Computed values

- InAlAsBi [P-4m2]: PET-MAD-S 1.6 (machine-learned potential) (remark: without LO-TO splitting) highest zone-center phonon frequency 328 cm-1
- MgSrBa2 [F-43m]: HSE06 lowest optical phonon at the zone centre (negative if imaginary) 66.45 cm⁻¹
- Cs2Na2OI2 [I4/mmm]: PBEsol (remark: doubtful) hole mass (harmonic mean over directions) 1.798 m_e
- LaSr2Si6 [P6/mmm]: PBEsol volume 21.7 Å³/atom
- wurtzite AlN [P63mc], +1.5% shear strain between [1-100] and [11-20]: r2SCANh computed smallest direct gap 5.645 eV; vs experimental value: unstrained AlN (adamantine, P63mc): band gap = 6.2 eV (300 K)
- ScKO2 [P6_3/mmc]: PBEsol volume 13.5 Å³/atom
- GaCuPdIr [F-43m], at 2.5 GPa: HSE06 (remark: without LO-TO splitting) highest zone-center phonon frequency 221 cm-1
- Co2MnMg [P4/mmm], -2.25% biaxial strain in the (001) plane, other dimensions held: PBEsol density of states within about 0.2 eV of the Fermi level 0.697 states/eV per atom, mean Fermi velocity 2.178 10⁵ m/s, spin polarisation near the Fermi level 72.88 %, largest spin moment on one atom 1.897 μB, energy relative to the unstrained cell 14.20 meV/atom, mean in-plane stress, positive in tension -8.977 GPa